Compound	Symmetry	System	Method	Remark	Si-29 contact hyperfine constant [MHz]	²⁹Si anisotropic HFCC A_aniso (A∥ = A_iso + 2A_aniso) [MHz]
diamond cubic Si	Fd-3m	Au on Si's site next to Se on Si's site, charge 0, spin 1/2, about Cs symmetry, nucleus: Si with 3 Si at 2.32 to 2.36 Å and 1 Au at 2.37 Å, 2.37 Å from the atom with the most spin, mean of 2 alike	HSE	sensitive to the k-mesh; the isotropic part lacks core polarization	-112	-22.1